{"formula": "TaSTe", "sg": "P-6m2, hexagonal", "case": "in the unit cell of ReSTe", "xc": "PBE+D3(BJ)", "mean distance to the closest neighbouring atom [Å]": 2.628, "⟨d⟩ from the Ta site to its 6 NNs [Å]": 2.628}
{"formula": "Ti4H5", "sg": "P-42m", "xc": "PET-OMat-S (machine-learned potential)", "ΔEf [eV atom⁻¹]": -0.41}
{"formula": "GeSi2", "sg": "I-4m2", "case": "+1% uniaxial strain along [001]", "xc": "HSE06@PBE", "calculated minimum direct energy gap [eV]": 1.287}
{"formula": "Li3Ag", "sg": "I4/mmm, tetragonal", "xc": "PBE+D3(BJ)", "bulk modulus B0 [GPa]": 32}
{"formula": "SnSiGe2", "sg": "Pmm2", "xc": "DFT (r2SCAN)", "Fermi velocity averaged over the Fermi surface [10⁵ m/s]": 10.90}
{"formula": "GaAl3P3As", "sg": "Cm, monoclinic", "xc": "HSE06@PBE", "calculated band gap [eV]": 2.13}
{"formula": "Zn2HfGeO6", "sg": "R3, rhombohedral", "xc": "DFT-PBEsol", "remark": "without LO-TO splitting", "highest optical phonon frequency at Γ [cm-1]": 751}
{"formula": "CrTaC2", "sg": "R-3m, rhombohedral", "case": "ferromagnetic", "xc": "DFT (r2SCAN)", "net magnetization [μ_B/atom]": 0.59}
{"formula": "Na2LiCo3O6", "sg": "C2/m, monoclinic", "case": "(001) in-plane biaxial strain of +3%", "xc": "DFT (LDA)", "calculated band gap [eV]": 0.57}
{"formula": "PdNiGe2", "sg": "Pmn21, orthorhombic", "case": "(001) in-plane biaxial strain of +2.4%", "xc": "SevenNet-0 (machine-learned potential)", "strain energy [meV atom⁻¹]": 4.704, "average in-plane normal stress (+ tensile, − compressive) [GPa]": 2.118}
{"formula": "CoNi3Si8", "sg": "Pmmm, orthorhombic", "case": "+2.25% [001]/[100] shear strain", "xc": "RPBE", "strain energy [meV atom⁻¹]": 0.721, "stress in shear [GPa]": 0.765}
{"formula": "SnGeSi4", "sg": "Imm2, orthorhombic", "xc": "GFN1-xTB (tight binding)", "V/N [Å^3/atom]": 23.9}
{"formula": "CdZnO2", "sg": "P3m1, trigonal", "case": "(0001) in-plane biaxial strain of -0.5%", "xc": "hybrid DFT (HSE06)", "calculated minimum direct energy gap [eV]": 0.937}
{"formula": "InB4Sb5", "sg": "Cm, monoclinic", "xc": "MS2", "density of states within about 0.2 eV of the Fermi energy [states/eV per atom]": 0.082}
{"formula": "MgAg2SiS4", "sg": "I-4, tetragonal", "case": "(001) in-plane biaxial strain of +1.5%", "xc": "DFT-PBEsol", "calculated band gap [eV]": 1.65}
{"formula": "Ti2P4Te", "sg": "P-6m2, hexagonal", "xc": "PW91", "ΔEf [eV atom⁻¹]": 0.01}